## Cl2KTl(11-20) surface in No. 160, 10.8 Å film
SevenNet-l3i5 (machine-learned potential) results
surface formation energy: 0.15 J/m2

## ordered Cd0.2Hg0.8Te(100) surface in No. 44, 4.6 Å film
PBEsol results
surface formation energy: 0.16 J/m2

## N3Sc2Zr2(001) surface in No. 12, 10.9 Å film
SevenNet-0 (machine-learned potential) results
surface formation energy: 1.17 J/m2

## AgCu2Sn4 in R-3m, (10-11) surface, 7.4 Å film
PET-MAD-S 1.6 (machine-learned potential) results
surface formation energy: 0.67 J/m2

## Co4NiPd(11-20) surface in No. 156, 6.3 Å film
r2SCAN results
surface formation energy: 2.14 J/m2

## Ir2Lu5(001) surface in No. 15, 10.4 Å film
r2SCAN results
surface formation energy: 1.42 J/m2

## Al3NbRh2(110) surface in No. 123, 4.2 Å film
MS-PBEl results
remark: doubtful: it includes the strain energy of another functional's geometry
surface formation energy: 1.98 J/m2

## GeSi5VW2(110) surface in No. 107, 4.5 Å film
PBEsol results
surface formation energy: 2.30 J/m2

## CoHfSi2(001) surface in No. 63, 5.8 Å film
PBEsol results
surface formation energy: 1.88 J/m2

## α-CuAlBr4 in P-42c, (101) surface, 15.0 Å film
PBEsol+D3(BJ) results
remark: doubtful: it includes the strain energy of another functional's geometry
surface formation energy: 0.21 J/m2

## TiMoTaC3 in C2/m, (010) surface, 13.9 Å film
PBEsol results
surface formation energy: 3.60 J/m2

## Ba4BrHN2(11-20) surface in No. 166, 8.0 Å film
HSE06 results
surface formation energy: 0.32 J/m2

## ordered Mg0.4Zn0.6Te(100) surface in No. 119, 8.8 Å film
HSE06 results
surface formation energy: 0.29 J/m2

## Ca3In4Ni4(001) surface in No. 217, 3.8 Å film
HSE06 results
remark: doubtful: it includes the strain energy of another functional's geometry
surface formation energy: 1.09 J/m2

## ordered InAs0.6Sb0.4(100) surface in No. 12, 9.3 Å film
PBEsol results
surface formation energy: 0.54 J/m2

## InLaO(100) surface in No. 129, 6.1 Å film
PBEsol results
surface formation energy: 0.78 J/m2